Computed values

Ni20B6Sn3 (Fm-3m), neutral Ni vacancy (3-fold site), 29-atom cell, from the pure elements by WC (remark: doubtful: it includes the strain energy of another functional's geometry) => E$_{form}$ 1.61 eV